First-principles data

Formula, Space group, Method, Result
Cs2Ag2ZrTe4, C222, PBE, crystal density 5.21 g cm⁻³; formation energy with respect to competing phases -58 meV atom⁻¹; E_coh 3.30 eV atom⁻¹
Mo2NaO4, P-1, r²SCAN+rVV10, crystal density 5.59 g cm⁻³; E_coh 5.59 eV atom⁻¹